r2SCAN+rVV10 gives Ca₂Pt₂CoNiP₄ in C222, no. 21 a net magnetization of 0.2 μB per atom.
LDA+U predicts that Ce₂O₂Se in P3̄m1, no. 164 has a net magnetization of 0.4 μB per atom.